{"compound": "am-Al2O3 with a surface OH concentration of 7.2 per nm²", "system": "surface Al atom (bonded to 5 O, and to N of the adsorbate; 1.9 Å below the adsorbate-free surface's top heavy atom) beside intact adsorbed (3-aminopropyl)triethoxysilane, θ = 0.45 nm⁻²", "method": "PBEsol ΔSCF on r2SCAN+rVV10 geometries", "remark": "its lab check passed, but had no case like this; one small patch, and a learned potential made the glass; the surface is metastable, as it has a lower form", "core-level Al 2p3/2 binding-energy shift (relative to the substrate's own line) [eV]": 0.37}